| Formula | Space group | System | Theory | Remark | Result |
|---|---|---|---|---|---|
| ZrNbSe<sub>2</sub>Te<sub>2</sub> | P2/m | point defect Sb<sub>Te</sub>, 1 of 8 replaced | DFT-LDA | - | electronic DOS in a window of about ±0.4 eV centered on the Fermi energy 0.555 states/eV per atom |
| IrRh<sub>2</sub>Co<sub>4</sub> | C2/m | - | HSE06 hybrid DFT | - | electronic DOS in a window of about ±0.4 eV centered on the Fermi energy 0.460 states/eV per atom; spin polarization around the Fermi energy -47.00 %; largest local magnetic moment (spin contribution) 2.218 μB |
| ordered Cd<sub>0.5</sub>Hg<sub>0.5</sub>Se<sub>0.75</sub>Te<sub>0.25</sub> | P3m1 | point defect H<sub>i</sub><sup>×</sup>, 32-atom simulation cell, with respect to the elemental phases | DFT-LDA | doubtful: it includes the strain energy of another functional's geometry | E<sub>form</sub> 0.7 eV |
| CaMnSb<sub>2</sub> | P4/nmm | point defect Mn<sub>Sb</sub><sup>×</sup> (4-fold site), calculated in a cell of 32 atoms | TASK | not the ground state; doubtful | electronic DOS in a window of about ±0.4 eV centered on the Fermi energy 0.258 states/eV per atom; cell spin magnetic moment 40.42 μB |
| Sr<sub>2</sub>CaAg<sub>3</sub> | P-3m1 | (10-10) surface, 4.6 Å slab | r2SCAN meta-GGA | - | electronic DOS in a window of about ±0.2 eV centered on the Fermi energy 0.604 states/eV per atom |
| Hf<sub>3</sub>Sn<sub>2</sub>S<sub>5</sub>Se<sub>5</sub> | P3m1 | - | r2SCAN+rVV10 | - | a 3.711 angstrom; c-axis lattice parameter 30.38 angstrom |
| CaAl<sub>4</sub> | I4/mmm | (100) surface, 8.6 Å slab | PBEsol+D3 | - | computed band gap 0.0 eV |
| ZrNi<sub>2</sub>Ge<sub>3</sub> | I4/mmm | (101) surface, 7.7 Å slab | rev-vdW-DF2 | - | electronic DOS in a window of about ±0.2 eV centered on the Fermi energy 0.661 states/eV per atom |
| Cs<sub>2</sub>MgSnS<sub>4</sub> | I-42m | - | HSE06 hybrid DFT | - | cell volume per atom 31 Å3/atom |
| Ti<sub>3</sub>Cu<sub>2</sub>Al | P4/mmm | point defect Pt<sub>Cu</sub>, 1 of 8 replaced | r2SCAN meta-GGA | - | a 2.797 angstrom; c-axis lattice parameter 11.36 angstrom; mean dopant-site bond length (CN = 12) 2.744 angstrom; change in cell volume per atom 0.816 % |
| LiCu4Zn4 | I4/mmm | - | r2SCAN meta-GGA | - | cell volume per atom 12 Å3/atom |
| ordered Si<sub>3.5</sub>Ge<sub>1.5</sub>C<sub>2</sub> | P1 | point defect V<sub>Si</sub><sup>×</sup> (site 2 of 7), calculated in a cell of 28 atoms | MS0 | - | electronic DOS in a window of about ±0.4 eV centered on the Fermi energy 0.199 states/eV per atom |
| KHBr2 | P63/mmc | neutral H interstitial, 32-atom cell | HSE06 hybrid DFT | doubtful: two programs disagree under PBEsol | computed largest gap near E<sub>F</sub> 3.124 eV; computed energy of the lowest unoccupied state relative to the highest occupied state 2.023 eV; cell spin magnetic moment 1 μB; largest local magnetic moment (spin contribution) 0.423 μB |
| Ti3TaW4 | Cmm2 | (010) surface, 9.0 Å film | EAM (force field) | - | surface energy σ 2.0 J m-2 |
| Hf<sub>2</sub>TiNi | P4/mmm | (110) surface, 6.6 Å slab | r2SCAN meta-GGA | - | work function Φ 3.9 eV |
| Ag<sub>2</sub>ZnSiO<sub>4</sub> | Pc | point defect Cd<sub>Zn</sub>, 1 of 4 replaced | r2SCAN meta-GGA | - | substitution energy E<sub>sub</sub> 1.0 eV |
| Nb6InS8 | P3 | neutral S interstitial, 30-atom cell | r2SCAN-L | - | electronic DOS in a window of about ±0.4 eV centered on the Fermi energy 0.252 states/eV per atom |
| Pd<sub>3</sub>AgCu<sub>2</sub> | P-3m1 | - | DFT (PBEsol) | without LO-TO splitting | highest optical phonon frequency at Γ 251 cm⁻¹ |
| Sr<sub>2</sub>Rh<sub>3</sub>Sn | R-3m | point defect Sn<sub>Rh</sub><sup>×</sup>, calculated in a cell of 24 atoms | r2SCAN meta-GGA | - | average outward displacement of the defect's nearest neighbors 0.050 angstrom; maximum atomic displacement in the host lattice 0.196 angstrom |
| ordered Ta<sub>0.25</sub>Nb<sub>0.75</sub>As<sub>0.125</sub>P<sub>0.875</sub> | Pm | point defect V<sub>P</sub><sup>×</sup> (site 2 of 7), 32-atom simulation cell, with respect to the elemental phases | OFR2 | doubtful: it includes the strain energy of another functional's geometry | E<sub>form</sub> 4.3 eV |
| YBiO<sub>4</sub> | P2/c | - | DFT (PBEsol) | - | conduction-band effective mass 0.34 m₀ |
| magnesium tin nitride | - | (100) thin film, ~9 Å slab cut parallel to {10-10} of the hexagonal parent structure, with Si occupying the outermost Sn sites | DFT (PBEsol) | - | average nearest-neighbor distance 1.905 angstrom; separation of the outermost nuclei along the surface normal 6.643 angstrom; d<sub>NN</sub> between a substituted site and the rest of the film 1.659 angstrom |
| Cs<sub>2</sub>TlMnCl<sub>6</sub> | - | (110) thin film, film thickness ~8 Å, plane indexed on the ordered lattice, Br replacing the outermost Cl atoms | PBEsol+DMFT | - | largest persistent d-electron local moment in the paramagnet 4.115 μB; largest equal-time local magnetic moment of any d shell 4.210 μB |
| Cr<sub>2</sub>Ta<sub>2</sub>C<sub>3</sub> | C2/m | (001) surface, 9.7 Å slab | r2SCAN meta-GGA | - | electronic DOS in a window of about ±0.2 eV centered on the Fermi energy 0.471 states/eV per atom; spin polarization around the Fermi energy 31.85 %; largest local magnetic moment (spin contribution) 2.945 μB |